r²SCAN+D4 run on tetragonal CuF₂ in P4₂/n, No. 86 finished: formation energy = -1.81 eV per atom; vs experimental value: CuF2 (monoclinic, P21/c): formation enthalpy = -538.9 kJ/mol (298 K)
r2SCAN run on cubic La₄Mg₃Al in Im3̄m, No. 229 finished: formation energy = -0.19 eV per atom